crystal  space group  system  theory  remark  result
bare Si(100) in the p(2×2) buckled-dimer reconstruction  -  N atom (in N2, which has no bond to the surface; bonded to N; one of 2 alike) of reacted N2O (split into N2 (with no bond to the surface) and O (on Si)), coverage 0.85 × 10¹⁴ cm⁻²  r²SCAN ΔSCF on r²SCAN+rVV10 geometries  not checked against measurements; other products may be lower  initial-state part of the N 1s XPS chemical shift relative to nitrogen bonded to one neighboring nitrogen in N2O vapor 0.70 eV
low-cristobalite SiO2(101) with surface Si–CH3 species at an areal density of 4.9 nm⁻²  -  N atom (in N2O; bonded to N and O) of reacted N2O (turned into CH3N2O (with CH3 from the slab, on Si)), coverage 0.61 × 10¹⁴ cm⁻²  r²SCAN ΔSCF on r²SCAN+rVV10 geometries  not checked against measurements; other products may be lower  initial-state part of the N 1s shift (relative to N bonded to N and O in gaseous N2O) -3.12 eV
clean TiN(100)  -  N atom (bonded to 2 C and Hf, and to Ti of the surface; N-C 1.46 to 1.47 Å, N-Hf 2.20 Å, N-surface Ti 2.29 Å; one of 2 alike) of intact adsorbed Hf(NMe2)4, coverage 0.86 × 10¹⁴ cm⁻²  r²SCAN ΔSCF on r²SCAN+rVV10 geometries  not checked against measurements  initial-state contribution to ΔE_B(N 1s), referred to the vacuum level by adding the adsorbate-free slab's work function, relative to the N site with one Hf and 2 C neighbors in Hf[N(CH3)2]4(g) 0.80 eV
wurtzite GaN  P63mc  W replacing Ga (W_Ga), charge +3, atom: N with 1 W at 1.88 Å and 3 Ga at 2.08 Å, 1.9 Å from the defect  r²SCAN ΔSCF  such values missed their lab check  initial-state contribution to the N 1s core-level shift relative to the perfect crystal 2.35 eV
4H-SiC  P63mc  interstitial N (N_i), 4H polytype, charge +1, on the C site with 4 Si at 1.88 to 1.90 Å, atom: N with 1 C at 1.33 Å and 2 Si at 1.73 to 1.77 Å, part of the defect  r²SCAN ΔSCF  such values missed their lab check  initial-state contribution to the N 1s core-level shift relative to substitutional N on the C site in charge state +1 -1.21 eV
pristine (0001) facet of α-phase Al2O3  -  N atom (bonded to 2 C, and to Al of the surface) of intact adsorbed pyridine, coverage 0.73 × 10¹⁴ cm⁻²  r²SCAN ΔSCF on r²SCAN+rVV10 geometries  not checked against measurements  initial-state part of the N 1s shift (relative to N bonded to 2 C in gaseous pyridine) 2.36 eV
adsorbate-free W(110)  -  N atom (in C6H18HfN3; bonded to 2 C and Hf) of the adsorbed product of the step Hf(NMe2)4 → Hf(NMe2)3* + NMe2*, coverage 0.88 × 10¹⁴ cm⁻²  r²SCAN ΔSCF on r²SCAN+rVV10 geometries  not checked against measurements; the product may have lower forms  initial-state contribution to ΔE_B(N 1s), referred to the vacuum level by adding the adsorbate-free slab's work function, relative to the N site with one Hf and 2 C neighbors in Hf[N(CH3)2]4(g) 1.79 eV
β-Si3N4(0001) with 6.0 NH2 and 6.0 NH per nm²  -  surface N atom (bonded to 2 H, and to F of the adsorbate; donating an H bond to F, donating an H bond to N; 1.6 Å above the adsorbate-free surface's top heavy atom) beside reacted F2 (split into FH2N (with NH2 from the slab, with no bond to the surface) and F (on Si)), coverage 0.67 per nm²  r²SCAN ΔSCF on r²SCAN+rVV10 geometries  its lab check passed, but had no case like this; other products may be lower  initial-state contribution to the N 1s core-level shift relative to the substrate peak 3.25 eV